Calculated properties

At the AM05 level, Ni2Sn in Pmmn shows a heat of formation of -0.13 eV/atom. At the rVV10 level, ordered InGaTe1.5Se1.5 in Cm shows a heat of formation of -0.35 eV/atom. According to SevenNet-0 (machine-learned potential), HgAlGaSe2 in C2/m (remark: doubtful: it relaxed to a cell whose proportions differ from the given one's by over 8%) has a heat of formation of -0.54 eV/atom. According to WC, PbCdS2 in R-3m has a heat of formation of -0.61 eV/atom. At the DFT-r2SCAN level, PbZn3Te2Se2 in Cmm2 shows a heat of formation of -0.55 eV/atom. According to BEEF-vdW, Cd3SeSTe in C2221 has a heat of formation of -0.57 eV/atom. According to mBEEF, YPt3P in P4mm has a heat of formation of -1.13 eV/atom. At the rSCAN level, Sn4SSe2Te in R3m (remark: doubtful: it includes the strain energy of another functional's geometry) shows a heat of formation of -0.37 eV/atom. According to AM05, MgZr4InC2 in P-6m2 has a heat of formation of -0.66 eV/atom. According to r²SCAN+rVV10, TiGeO4 in P-421m has a heat of formation of -2.60 eV/atom. According to MACE-MPA-0+D3(BJ) (machine-learned potential), InGa2Te2Se in Cm has a heat of formation of -0.34 eV/atom. At the WC level, MnNiPtAl in F-43m shows a heat of formation of -0.52 eV/atom. According to DFT-PBEsol, ordered Rb0.5Na0.5TaO3 in Fm-3m has a heat of formation of -2.69 eV/atom. At the PET-OMAD-S (machine-learned potential) level, PbGe5C2 in Pmm2 shows a heat of formation of 0.54 eV/atom. According to r²SCAN+SOC, YTaAl in P4/nmm has a heat of formation of -0.25 eV/atom. According to DFT (LDA), KNa2LaI6 in R3 (remark: doubtful: it includes the strain energy of another functional's geometry) has a heat of formation of -1.66 eV/atom.